Simulation summary

a Ga dangling bond back-bonded to three As atoms near the Al₂O₃/In₀.₅Ga₀.₅As(110) interface (0.8 Å into the In0.5Ga0.5As from interface 2, the lower (110) face of In0.5Ga0.5As against Al2O3, total charge 0, reaction: Ga-H → bare Ga + H in a nearby bond) was studied in HISS (remark: one path at one site in one model; the bonds that change differ from those named; not checked against measurements), where its forward reaction barrier equals 1.68 eV. Within RPBE, an As atom with a dangling bond and two back bonds to Ga near the boundary between Al₂O₃ and As-terminated (001) GaAs (0.7 Å into the GaAs from interface 1, the upper As-terminated (001) face of GaAs against Al2O3, total charge 0, reaction: among the atoms of As-H + H2O, a step that breaks As-H and O-H and forms As-As, Al-O and H-H) (remark: one path at one site in one model; a more direct path may be much lower; not checked against measurements) is found to have a forward reaction barrier of 0.14 eV and a backward barrier of 0.93 eV. Within HISS, a Si dangling bond (backed by two Si and one Ge, a centre of the Pb family) near the interface of SiO₂ on strained Si₀.₅Ge₀.₅(001), lattice-matched in-plane to Si (0.9 Å into the Si0.5Ge0.5 from interface 1, total charge 0, reaction: Si-F + H2O → Si-OH + HF) (remark: one path at one site in one model; the reactants have a lower arrangement; not checked against measurements) is found to have a forward reaction barrier of 0.95 eV and a total-energy change from initial to final state of -0.11 eV.